Computed values

Task: estimate the GGA-PBEsol result for Be1 Hg2 S3 [Imm2, no. 44].
Answer: formation energy per atom -0.46 eV per atom

Q: What does PBEsol+DMFT give for CdI2-type vanadium(II) iodide (-1.5% uniaxial strain along [1-100])?
A: The computed electronic band gap is 2.50 eV.

Q: What does HSEsol give for Lu5 O4 Y3 [C2, no. 5]?
A: The cell volume per atom is 18.6 Å³ per atom.

Task: estimate the GGA-PBEsol result for Ba1 O6 Pb1 S1 [P312, no. 149].
Answer: single-crystal elastic constant C33 111.7 GPa, single-crystal elastic constant C44 32.89 GPa, polycrystalline Poisson's ratio ν (Hill average) 0.335, polycrystalline P-wave velocity 4.852 km/s, S-wave velocity of the polycrystalline material 2.418 km/s and Θ_D (elastic) 331.1 K

Q: What does r²SCAN give for GaAl3N2Bi2 [Cmm2]?
A: The softest optical mode frequency at q = 0 (negative if unstable) is -92.27 cm⁻¹.

Q: What does PET-MAD-S 1.6 (machine-learned potential) give for Ti2Mo2C3N [Cmmm]?
A: The bulk elastic modulus is 269 GPa.

Q: What does LDA (VWN) give for Li1 Na1 Se3 Zr1 [C2/m, no. 12]?
A: The computed electronic band gap is 1.02 eV.

Task: estimate the r²SCAN result for Be1 Ge2 N4 Zn1 [I-4, no. 82].
Answer: effective mass of electrons 0.26 m₀

Q: What does PET-OMAD-S (machine-learned potential) give for Cu1 In1 S3 Sr1 [Cmcm, no. 63]?
A: The isotropic shear modulus μ (Hill approximation) is 16.68 GPa, the Young's modulus (Voigt–Reuss–Hill average) is 45.55 GPa, the polycrystalline Poisson's ratio ν (Hill average) is 0.365, the polycrystalline P-wave velocity is 3.976 km/s, the S-wave velocity of the polycrystalline material is 1.832 km/s and the Θ_D (elastic) is 225.7 K.

Q: What does optB88-vdW give for Au1 Cu1 Li1 P1 Se4 [I-4, no. 82]?
A: The cell volume per atom is 23.4 Å³ per atom.

Task: estimate the LAK result for Br2 Cd1 Cl1 Rb1 [P2₁/m, no. 11] (+1.5% biaxial strain in the (001) plane, other dimensions held).
Answer: computed smallest direct gap 3.814 eV

Task: estimate the GGA-PBEsol result for Cu1 Nb1 Ni6 [Cmmm, no. 65] (at 2 GPa).
Answer: density of states within about 0.2 eV of the Fermi energy 1.069 states/eV per atom